Computed values

| Formula | Space group | System | Method | Result |
|---|---|---|---|---|
| BaSrGa4O8 | Imm2 | neutral Ga vacancy, 28-atom cell, from the pure elements | PBEsol | energy of formation 9.71 eV |
| BaGaZn | Pnma, No. 62 | Zn_i^0, 24-atom simulation cell | HSE06 | electronic density of states near the Fermi level (within about 0.4 eV) 0.459 states/eV per atom |